Computed values

the NiBiTe (11-20) surface in P3m1, #156 (12.0 Å thick film) was studied in SG4, where its DOS within ~0.2 eV of EF equals 0.437 states/eV per atom.

Within EV93, the BaAu2 (110) surface in I41/amd, #141 (7.8 Å thick film) (remark: doubtful: the k-mesh, or the interpolation on it, may be too coarse) is found to have a DOS within ~0.2 eV of EF of 0.329 states/eV per atom.

Within AM05, the Ru2Ni2Cu3 (11-20) surface in R3m, #160 (6.4 Å thick film) is found to have a DOS within ~0.2 eV of EF of 1.193 states/eV per atom.

The (110) surface of Nb8Sn in I4/mmm (13.9 Å film) was studied in HSE12, where its DOS within ~0.2 eV of EF equals 0.854 states/eV per atom.

ordered W0.75Mo0.25 in P4/nmm, #129 was studied in DFT-PBEsol, where its DOS within ~0.2 eV of EF equals 0.490 states/eV per atom.

Within DFT (r2SCAN), the Ti4NbCo5 (110) surface in P4/mmm, #123 (8.2 Å thick film) (remark: doubtful) is found to have a DOS within ~0.2 eV of EF of 0.644 states/eV per atom, a degree of spin polarisation around EF of 26.28 % and a largest on-site spin moment of 1.567 Bohr magnetons.

the MnRuNiGa (110) surface in F-43m, #216 (8.3 Å thick film) was studied in mBEEF, where its DOS within ~0.2 eV of EF equals 0.640 states/eV per atom, its degree of spin polarisation around EF equals 21.72 % and its largest on-site spin moment equals 3.971 Bohr magnetons.

Within DFT-PBEsol, the (110) surface of Co2PdAl3 in P4/mmm (5.9 Å film) is found to have a DOS within ~0.2 eV of EF of 0.675 states/eV per atom, a degree of spin polarisation around EF of -22.93 % and a largest on-site spin moment of 0.620 Bohr magnetons.

A (11-20) surface slab of IrRhNi2Al4 (≈8-Å-thick layer, film plane {110} in the underlying cubic frame, outermost Al exchanged for Co) was studied in hybrid DFT (HSE06), where its DOS within ~0.2 eV of EF equals 0.276 states/eV per atom, its degree of spin polarisation around EF equals -13.33 % and its largest on-site spin moment equals 2.407 Bohr magnetons.

Within DFT-PBEsol, the SrPtAl2 (11-20) surface in R-3m, #166 (10.8 Å thick film) (remark: doubtful) is found to have a DOS within ~0.2 eV of EF of 0.736 states/eV per atom.

Within vdW-DF-cx, rock-salt InSe in Fm-3m, #225 is found to have a DOS within ~0.2 eV of EF of 0.505 states/eV per atom and an average vF of 8.366 10⁵ m/s.

HfTi2Al2 in P4/mbm was studied in rVV10, where its DOS within ~0.2 eV of EF equals 1.029 states/eV per atom.

Within DFT (r2SCAN), the TiNb5Mo6 (001) surface in Immm, #71 (20.3 Å thick film) is found to have a DOS within ~0.2 eV of EF of 0.845 states/eV per atom.

The (110) surface of Hf4Mn in I4/m (10.9 Å film) was studied in MS-B86bl, where its DOS within ~0.2 eV of EF equals 1.175 states/eV per atom.

Within hybrid DFT (HSE06), the Pd2Sn (10-10) surface in P-62m, #189 (19.2 Å thick film) is found to have a DOS within ~0.2 eV of EF of 0.237 states/eV per atom.

Within vdW-DF2, a (110) surface slab of MnPd4Cu4 (roughly 11 angstroms thick, using the ordered phase's crystallographic axes, outermost copper atoms replaced by gold) is found to have a DOS within ~0.2 eV of EF of 0.418 states/eV per atom, a degree of spin polarisation around EF of 1.72 % and a largest on-site spin moment of 3.634 Bohr magnetons.

Hf3N in R-3c, #167 was studied in r2SCAN+SOC, where its DOS within ~0.2 eV of EF equals 0.626 states/eV per atom.

the YNi2SiP (100) surface in I4mm, #107 (7.7 Å thick film) was studied in vdW-DF-cx, where its DOS within ~0.2 eV of EF equals 0.642 states/eV per atom.

Within DFT (LDA), the Mg2RhSi (10-10) surface in P63/mmc, #194 (7.2 Å thick film) is found to have a DOS within ~0.2 eV of EF of 0.515 states/eV per atom.

the La3Pd3Ge (010) surface in Imm2, #44 (4.3 Å thick film) was studied in DFT-PBEsol, where its DOS within ~0.2 eV of EF equals 0.922 states/eV per atom.

Within vdW-DF3-opt2, the (010) surface of TiCoAl4 in Amm2 (9.8 Å film) is found to have a DOS within ~0.2 eV of EF of 0.680 states/eV per atom.

Within r2SCAN+rVV10, the TaMn (110) surface in Pm-3m, #221 (8.6 Å thick film) is found to have a DOS within ~0.2 eV of EF of 0.548 states/eV per atom, a degree of spin polarisation around EF of -37.69 % and a largest on-site spin moment of 2.821 Bohr magnetons.

BaCuGa3 in I4mm, #107 was studied in hybrid DFT (HSE06), where its DOS within ~0.2 eV of EF equals 0.347 states/eV per atom.

the Pd8SbSe2 (100) surface in C2/m, #12 (13.9 Å thick film) was studied in r2SCAN+SOC, where its DOS within ~0.2 eV of EF equals 0.448 states/eV per atom.

Ta7Mo in R-3m, #166 was studied in rev-vdW-DF2, where its DOS within ~0.2 eV of EF equals 1.119 states/eV per atom.

Within DFT-PBEsol, the Ca4PdIn (001) surface in C2/c, #15 (11.2 Å thick film) is found to have a DOS within ~0.2 eV of EF of 0.657 states/eV per atom.

the Ti3MoRh2 (110) surface in P4/mmm, #123 (8.8 Å thick film) was studied in hybrid DFT (HSE06), where its DOS within ~0.2 eV of EF equals 0.526 states/eV per atom.

the BaRh2B2 (101) surface in I4/mmm, #139 (11.0 Å thick film) was studied in DFT-PBEsol, where its DOS within ~0.2 eV of EF equals 0.460 states/eV per atom.

Within hybrid DFT (HSE06), the VPd (100) surface in P4/nmm, #129 (4.6 Å thick film) is found to have a DOS within ~0.2 eV of EF of 0.319 states/eV per atom.

Within HISS, the (10-10) surface of BaPd2Ga in P63/mmc (11.4 Å film) is found to have a DOS within ~0.2 eV of EF of 0.556 states/eV per atom.

the Cr2AlC (11-20) surface in R3m, #160 (5.6 Å thick film) was studied in DFT-PBEsol, where its DOS within ~0.2 eV of EF equals 0.841 states/eV per atom, its degree of spin polarisation around EF equals 35.39 % and its largest on-site spin moment equals 1.826 Bohr magnetons.

Within hybrid DFT (HSE06), the Ta3WC3 (11-20) surface in R3m, #160 (4.6 Å thick film) is found to have a DOS within ~0.2 eV of EF of 0.292 states/eV per atom.